Computed values

Formula; Symmetry; System; Theory; Remark; Result
hexagonal Ti; #194; Cr replacing Ti at the peak of the γ-surface path for a 1/3[-12-10] displacement on (10-10); DFT-r2SCAN; this method probably overstates the magnetism; "μ(Cr) at the nearest site to the fault plane 3.21 μ_B; magnetic moment of Cr far from the fault 3.16 μ_B"
hexagonal Re; #194; substitutional Cr; optB86b-vdW on r²SCAN geometries; -; atomic magnetic moment of chromium 0 μ_B
tetragonal Ti2N; #136; vacancy-mediated Cr diffusion, substituting for Ti, as a complex with a vacant Ti site; RPBE on r²SCAN geometries; -; m_Cr at the TS 1.41 μ_B